Simulation summary

(010)-oriented Cu₂HgSiSeTe₃ surface (#8), 12.8 Å slab by r²SCAN+SOC (remark: doubtful: the cells may differ in a second way, such as a distortion that only some of them made, so their differences needn't come from the stated change) => conduction band minimum below the vacuum level 4.72 eV